Simulation summary

At the GGA-PBEsol level, tetragonal Tl₂Ga₂AlAs₅ (space group No. 119) shows an elastic constant C44 of 39.77 GPa, a Poisson's ratio (Hill average) of 0.279, a longitudinal speed of sound in a polycrystal of 4.010 km/s, a transverse speed of sound in a polycrystal of 2.219 km/s and an elastic Debye temperature of 250.1 K. According to GGA-PBEsol, monoclinic BeCuAlSe₃ (space group No. 8) (remark: without LO-TO splitting) has a highest zone-center phonon of 518 cm-1. According to GGA-PBEsol, monoclinic Al₃PAsSb (space group No. 8) (+6.75% [010]/[001] shear strain) has a lowest optical phonon at the zone centre (negative if imaginary) of 45.88 cm⁻¹. According to BEEF-vdW, 1T-SiTe2 (space group P-3m1) (-1% uniaxial strain along [11-20]) has a density of states within about 0.2 eV of the Fermi level of 0.467 states/eV per atom, a mean Fermi velocity of 5.147 10⁵ m/s, an energy relative to the unstrained cell of 0.334 meV/atom and a uniaxial stress, positive in tension of -0.426 GPa.